First-principles data

r2SCAN+rVV10 predicts that TlSbSe2 (No. 2) has a ρ of 6.91 g/cc and a cohesive energy per atom of 3.02 eV per atom.